Relaxed structures from a DFT study of F on O's site in HfZrO4 (Pc); polar orthorhombic phase, Hf and Zr in alternate (001) planes, at a 3-fold site of O

They can include metastable forms, forms that only their symmetry keeps from distorting, and reference structures, such as a clean host or a free molecule. Many lattices were held, and may come from another functional. Learned potentials proposed many of the starting structures, and made any amorphous part.

A supercell with the defect (1 F, 16 Hf, 63 O and 16 Zr atoms, charge -1), relaxed in r2SCAN:
96
Lattice="10.5309 0 -0.0159 -0.0154 5.0511 10.1562 5.2654 -10.1022 -0.008" pbc="T T T"
Hf 5.453 -8.894 0.004
Hf 8.116 -6.241 0.012
Hf 13.321 -6.246 0.002
Hf 2.797 -1.156 0.027
Hf 8.101 -1.157 -0.013
O 6.667 -0.211 1.22
O 9.324 0.178 1.23
O 6.679 -5.247 1.284
O 11.939 -5.24 1.251
O 4.035 -4.857 1.261
O 9.32 -4.863 1.255
O 1.408 -0.182 1.287
O 4.044 0.203 1.258
O 11.204 -7.935 1.728
O 5.929 -7.93 1.845
O 8.581 -7.213 1.832
O 13.864 -7.222 1.785
O 5.944 -2.894 1.811
O 11.201 -2.888 1.784
O 8.579 -2.16 1.814
O 3.281 -2.142 1.855
Zr 10.369 -6.249 2.516
Zr 7.708 -3.861 2.539
Zr 12.991 -3.862 2.523
Zr 5.096 -1.209 2.508
Zr 10.373 -1.192 2.533
Zr 7.732 1.166 2.458
Zr 5.088 -6.206 2.558
Zr 2.463 1.193 2.552
O 11.723 -5.246 3.819
O 3.795 -4.879 3.83
O 9.108 -4.856 3.813
O 1.215 -0.178 3.825
O 6.494 -0.197 3.777
O 3.852 0.177 3.794
O 9.114 0.195 3.771
O 6.462 -5.232 3.854
O 12.431 -7.895 4.151
O 9.773 -7.264 4.297
O 12.415 -2.839 4.331
O 7.161 -7.899 4.381
O 15.022 -7.235 4.407
O 7.164 -2.858 4.376
O 4.535 -2.202 4.362
O 9.796 -2.183 4.365
Hf 13.226 -6.239 5.029
Hf 5.458 1.181 4.997
Hf 8.101 -6.21 5.08
Hf 5.433 -3.861 5.126
Hf 10.694 -3.876 5.114
Hf 2.799 -1.163 5.055
Hf 8.071 -1.152 5.051
Hf 10.678 1.179 5.056
O 12.053 -5.107 6.301
O 14.629 -4.963 6.33
O 9.36 -4.914 6.347
O 6.598 -0.202 6.304
O 11.931 -0.184 6.321
O 9.28 0.195 6.288
O 4.02 0.253 6.298
O 6.739 -5.237 6.371
O 6.266 2.465 6.462
O 5.949 -2.895 6.929
O 11.206 -2.845 6.899
O 3.332 -2.151 6.852
O 8.565 -2.154 6.865
O 0.658 2.169 6.904
O 3.353 2.846 6.906
F 8.622 2.859 6.954
Zr 7.778 -3.853 7.631
Zr 13.026 -3.838 7.602
Zr 5.082 -1.101 7.613
Zr 10.332 -1.136 7.585
Zr 2.456 1.16 7.612
Zr 5.206 -6.194 7.656
Zr 7.474 1.12 7.718
Zr 5.127 3.66 7.724
O 11.784 -5.271 8.853
O 6.504 -5.235 8.913
O 9.131 -4.893 8.887
O 14.411 -4.858 8.864
O 11.734 -0.197 8.882
O 3.796 0.137 8.91
O 9.118 0.202 8.886
O 6.575 -0.397 8.97
O 12.434 -2.888 9.433
O 4.521 -2.198 9.446
O 9.793 -2.212 9.399
O 1.893 2.198 9.434
O 9.806 2.873 9.422
O 7.217 -2.934 9.511
O 7.174 2.2 9.478
O 4.515 2.895 9.583
Hf 10.683 -3.914 10.092
Hf 5.431 1.124 10.073
Hf 10.676 1.166 10.124

A supercell with the defect (1 F, 16 Hf, 63 O and 16 Zr atoms, charge -1), relaxed in HSE06:
96
Lattice="10.5309 0 -0.0159 -0.0154 5.0511 10.1562 5.2654 -10.1022 -0.008" pbc="T T T"
Hf 5.451 -8.887 0.014
Hf 13.322 -6.251 0.011
Hf 8.114 -6.243 0.018
Hf 2.792 -1.163 0.036
Hf 8.101 -1.155 -0.003
O 6.681 -0.195 1.228
O 9.333 0.171 1.235
O 6.691 -5.235 1.298
O 11.947 -5.231 1.253
O 4.044 -4.871 1.262
O 9.33 -4.876 1.259
O 1.418 -0.172 1.295
O 4.057 0.187 1.261
O 11.214 -7.922 1.717
O 5.94 -7.914 1.833
O 8.593 -7.231 1.82
O 13.873 -7.236 1.774
O 5.95 -2.878 1.809
O 11.21 -2.872 1.769
O 3.292 -2.158 1.842
O 8.59 -2.172 1.804
Zr 10.363 -6.255 2.523
Zr 7.705 -3.855 2.547
Zr 12.984 -3.86 2.523
Zr 5.094 -1.211 2.521
Zr 10.368 -1.194 2.54
Zr 7.728 1.173 2.473
Zr 5.088 -6.204 2.564
Zr 2.459 1.195 2.561
O 11.709 -5.237 3.816
O 3.778 -4.891 3.819
O 9.089 -4.87 3.813
O 1.2 -0.167 3.827
O 6.476 -0.18 3.785
O 3.835 0.167 3.797
O 9.097 0.183 3.77
O 6.445 -5.218 3.86
O 12.42 -7.882 4.152
O 9.766 -7.274 4.287
O 12.409 -2.829 4.31
O 9.788 -2.195 4.346
O 7.156 -7.888 4.363
O 15.015 -7.247 4.385
O 7.16 -2.845 4.364
O 4.529 -2.21 4.351
Hf 13.231 -6.229 5.022
Hf 5.453 1.188 5.015
Hf 8.099 -6.214 5.088
Hf 10.699 -3.871 5.121
Hf 5.442 -3.847 5.14
Hf 2.798 -1.169 5.063
Hf 8.076 -1.156 5.062
Hf 10.681 1.183 5.062
O 12.081 -5.084 6.29
O 14.653 -4.974 6.329
O 9.385 -4.934 6.35
O 6.611 -0.19 6.318
O 11.948 -0.173 6.328
O 4.027 0.24 6.302
O 9.315 0.163 6.279
O 6.759 -5.223 6.382
O 6.253 2.477 6.477
O 3.35 -2.166 6.842
O 5.964 -2.876 6.922
O 11.22 -2.83 6.882
O 8.581 -2.176 6.852
O 0.67 2.187 6.889
O 3.362 2.828 6.895
F 8.626 2.843 6.942
Zr 15.735 -6.195 7.648
Zr 7.775 -3.847 7.646
Zr 13.029 -3.83 7.609
Zr 5.086 -1.089 7.625
Zr 10.333 -1.142 7.593
Zr 2.451 1.159 7.619
Zr 7.447 1.132 7.742
Zr 5.111 3.663 7.726
O 11.767 -5.265 8.85
O 6.489 -5.228 8.917
O 9.116 -4.904 8.89
O 14.398 -4.867 8.862
O 11.72 -0.185 8.881
O 3.784 0.127 8.909
O 9.104 0.188 8.885
O 6.568 -0.398 8.989
O 12.424 -2.878 9.417
O 4.512 -2.208 9.433
O 9.782 -2.226 9.384
O 1.881 2.207 9.417
O 9.797 2.867 9.408
O 7.209 -2.928 9.499
O 7.168 2.209 9.491
O 4.498 2.885 9.559
Hf 10.682 -3.912 10.1
Hf 5.43 1.13 10.077
Hf 10.67 1.17 10.127

A supercell with the defect (1 F, 16 Hf, 63 O and 16 Zr atoms, charge -1), relaxed in PBEsol:
96
Lattice="10.5309 0 -0.0159 -0.0154 5.0511 10.1562 5.2654 -10.1022 -0.008" pbc="T T T"
Hf 5.452 -8.894 0.004
Hf 13.322 -6.25 0.006
Hf 8.124 -6.242 0.016
Hf 2.805 -1.157 0.02
O 6.668 -0.209 1.228
O 9.322 0.177 1.236
O 6.678 -5.246 1.297
O 11.94 -5.237 1.259
O 4.038 -4.858 1.273
O 9.319 -4.861 1.266
O 1.41 -0.186 1.291
O 4.048 0.2 1.267
O 11.214 -7.929 1.732
O 5.935 -7.929 1.842
O 8.59 -7.221 1.833
O 13.869 -7.225 1.791
O 5.955 -2.882 1.789
O 11.208 -2.883 1.783
O 8.584 -2.168 1.802
O 3.295 -2.15 1.84
Zr 10.367 -6.246 2.519
Zr 7.704 -3.86 2.54
Zr 12.993 -3.861 2.52
Zr 5.098 -1.206 2.51
Zr 10.371 -1.189 2.528
Zr 2.461 1.186 2.549
Zr 7.731 1.164 2.461
Zr 5.09 -6.207 2.559
O 11.727 -5.245 3.82
O 3.798 -4.875 3.832
O 9.108 -4.852 3.819
O 1.215 -0.182 3.828
O 6.496 -0.195 3.779
O 3.851 0.178 3.798
O 9.116 0.197 3.777
O 6.462 -5.23 3.86
O 12.44 -7.9 4.17
O 9.779 -7.255 4.298
O 12.42 -2.845 4.331
O 7.164 -7.904 4.373
O 15.031 -7.231 4.399
O 7.162 -2.856 4.364
O 4.535 -2.199 4.352
O 9.798 -2.183 4.353
Hf 13.238 -6.229 5.021
Hf 8.075 -1.152 5.049
Hf 5.458 1.184 5.001
Hf 8.097 -6.211 5.079
Hf 5.436 -3.856 5.131
Hf 10.696 -3.875 5.108
Hf 2.803 -1.162 5.059
Hf 10.682 1.178 5.056
O 12.037 -5.129 6.314
O 14.621 -4.963 6.337
O 6.601 -0.217 6.307
O 11.931 -0.182 6.33
O 9.278 0.195 6.3
O 4.015 0.258 6.305
O 6.735 -5.236 6.378
O 9.361 -4.915 6.358
O 6.228 2.436 6.495
O 5.956 -2.888 6.924
O 11.215 -2.844 6.891
O 3.339 -2.156 6.851
O 8.578 -2.16 6.86
O 0.661 2.174 6.901
F 8.612 2.848 6.937
O 3.346 2.853 6.901
Zr 15.73 -6.195 7.642
Zr 7.764 -3.846 7.631
Zr 13.023 -3.839 7.598
Zr 5.081 -1.085 7.621
Zr 10.337 -1.137 7.586
Zr 2.459 1.165 7.614
Zr 7.485 1.093 7.714
Zr 5.117 3.699 7.7
O 11.776 -5.264 8.858
O 6.498 -5.237 8.915
O 9.13 -4.882 8.892
O 14.404 -4.86 8.867
O 11.736 -0.197 8.886
O 3.794 0.141 8.923
O 9.122 0.199 8.89
O 6.578 -0.403 8.988
O 12.436 -2.89 9.426
O 4.521 -2.196 9.447
O 9.8 -2.208 9.395
O 1.89 2.198 9.43
O 7.156 2.203 9.439
O 9.8 2.87 9.411
O 7.219 -2.936 9.505
O 4.513 2.887 9.541
Hf 10.685 -3.913 10.095
Hf 5.431 1.118 10.077
Hf 10.681 1.166 10.125
Hf 8.079 3.889 10.138

A supercell with the defect (1 F, 16 Hf, 63 O and 16 Zr atoms, charge -1), relaxed in RPBE:
96
Lattice="10.5309 0 -0.0159 -0.0154 5.0511 10.1562 5.2654 -10.1022 -0.008" pbc="T T T"
Hf 5.453 -8.895 -0.008
Hf 8.121 -6.243 0.005
Hf 13.318 -6.247 -0.005
Hf 2.798 -1.154 0.018
O 11.924 -5.251 1.248
O 6.65 -0.226 1.217
O 9.31 0.191 1.226
O 6.663 -5.26 1.275
O 4.019 -4.842 1.261
O 9.304 -4.847 1.253
O 1.392 -0.196 1.281
O 4.029 0.219 1.256
O 11.195 -7.945 1.744
O 13.854 -7.209 1.805
O 5.935 -2.907 1.83
O 11.191 -2.899 1.805
O 8.566 -2.149 1.834
O 5.918 -7.941 1.863
O 8.568 -7.2 1.852
O 3.27 -2.13 1.874
Zr 7.728 1.163 2.445
Zr 5.086 -6.202 2.548
Zr 10.365 -6.244 2.505
Zr 7.706 -3.866 2.529
Zr 12.989 -3.865 2.513
Zr 5.094 -1.206 2.496
Zr 10.369 -1.187 2.522
Zr 2.458 1.188 2.541
O 11.735 -5.258 3.807
O 6.476 -5.249 3.842
O 3.811 -4.859 3.825
O 9.122 -4.839 3.804
O 1.224 -0.193 3.814
O 6.506 -0.215 3.765
O 3.862 0.192 3.785
O 9.125 0.212 3.763
O 12.454 -7.917 4.164
O 9.792 -7.244 4.306
O 12.434 -2.862 4.35
O 15.042 -7.211 4.42
O 7.183 -2.881 4.391
O 4.554 -2.179 4.374
O 9.815 -2.162 4.379
O 1.913 2.18 4.403
Hf 13.229 -6.235 5.02
Hf 2.799 -1.162 5.046
Hf 8.072 -1.151 5.04
Hf 5.46 1.176 4.984
Hf 10.676 1.178 5.047
Hf 8.103 -6.209 5.069
Hf 5.432 -3.863 5.116
Hf 10.691 -3.879 5.107
O 12.025 -5.132 6.307
O 14.606 -4.951 6.329
O 9.338 -4.898 6.346
O 6.583 -0.221 6.298
O 11.914 -0.197 6.317
O 9.255 0.217 6.291
O 4.008 0.27 6.297
O 6.721 -5.251 6.363
O 6.264 2.447 6.468
O 5.937 -2.908 6.947
O 11.196 -2.857 6.92
O 3.32 -2.141 6.869
O 8.555 -2.142 6.884
O 11.18 2.159 6.909
O 3.343 2.859 6.926
F 8.614 2.863 6.984
Zr 5.204 -6.189 7.644
Zr 7.776 -3.859 7.615
Zr 13.021 -3.843 7.588
Zr 5.074 -1.098 7.604
Zr 10.328 -1.131 7.574
Zr 2.454 1.158 7.602
Zr 7.473 1.103 7.705
Zr 5.13 3.65 7.72
O 11.797 -5.287 8.845
O 6.515 -5.248 8.9
O 9.143 -4.883 8.875
O 14.421 -4.844 8.855
O 11.743 -0.213 8.873
O 3.8 0.149 8.905
O 9.126 0.218 8.874
O 6.58 -0.412 8.953
O 12.455 -2.913 9.446
O 9.817 -2.189 9.414
O 9.827 2.895 9.439
O 7.238 -2.953 9.524
O 4.537 -2.176 9.462
O 1.915 2.176 9.451
O 7.192 2.175 9.482
O 4.541 2.912 9.601
Hf 10.684 -3.918 10.081
Hf 5.429 1.117 10.066
Hf 10.679 1.165 10.115
Hf 8.085 3.892 10.133
